Calculated properties

## CuLa4PdZn2 (P-6m2, No. 187)
r2SCAN+D3(BJ) results
density of states within about 0.2 eV of the Fermi energy: 1.062 states/eV per atom
Voigt–Reuss–Hill shear modulus: 16.56 GPa
VRH-averaged elastic modulus E: 41.01 GPa
single-crystal elastic constant C11: 75.99 GPa
single-crystal elastic constant C12: 37.05 GPa
single-crystal elastic constant C13: 12.88 GPa

## orthorhombic barium metasilicate, ε_biax = +2.4% in the (001) plane, all other strains zero
rigid-ion Morse (force field) results
elastic strain energy: 6.665 meV/atom
mean in-plane stress (negative in compression): 2.526 GPa

## VInO3 (P63/mmc)
PBEsol results
formation energy per atom: -1.7 eV/atom

## Zr2Al3 (Fdd2), -2% biaxial strain in the (001) plane
MS-B86bl results
reflectance at 589 nm: 51.45 %
index of refraction at 589 nm: 3.528
extinction coefficient k at 589 nm: 2.927
index of refraction at 193 nm: 1.547
extinction coefficient k at 193 nm: 2.761

## Au2Cu2In3 (C2/m, No. 12)
optB88-vdW results
remark: doubtful: it includes the strain energy of another functional's geometry
formation energy per atom: 0.0 eV/atom

## CN (F-43m, No. 216)
MS-PBEl results
density of states within about 0.2 eV of the Fermi energy: 0.568 states/eV per atom
mean carrier speed at the Fermi energy: 6.282 10⁵ m/s
relative energy vs. the Pnnm polymorph: 2138 meV/atom

## Ga2LaMgNi2 (P-3m1, No. 164), under biaxial strain of +1.6% in the (0001) plane
LDA results
mean atomic volume: 17 Å3/atom

## Ge2Mn (I4/mmm, No. 139)
HSE06 results
remark: doubtful
mean atomic volume: 17 Å3/atom